DFT results

Calculations on the initial uptake of methoxo(methyl)bis(methylcyclopentadienyl)hafnium with no inhibitor on bare Cu(111) versus amorphous Al2O3 with 7.2 OH per nm² (precursor at 10 Pa) with transition-state theory on optB88-vdW//r2SCAN+rVV10 (no better than guessing on published processes) (remark: r2SCAN+rVV10 missed its lab check on sticking probabilities; first steps on ideal surfaces, not a film's selectivity; one patch of a glass that a learned potential made; the limits are for a further step that takes 1 s or no time; the slab has a lower form; this approach missed its lab check on selectivity; uptake on Cu(111) may be too high) yield a lower limit of log_10[R_uptake(Cu(111))/R_uptake(Al2O3)] at 150 °C of -10.2, a lower limit of log_10[R_uptake(Cu(111))/R_uptake(Al2O3)] at 250 °C of -8.6, a lower limit of log_10[R_uptake(Cu(111))/R_uptake(Al2O3)] at 350 °C of -7.0, an upper bound of log_10(r_Cu(111)/r_Al2O3), r = uptake rate, at 150 °C of -2.0, an upper bound of log_10(r_Cu(111)/r_Al2O3), r = uptake rate, at 250 °C of -1.9 and an upper bound of log_10(r_Cu(111)/r_Al2O3), r = uptake rate, at 350 °C of -1.4.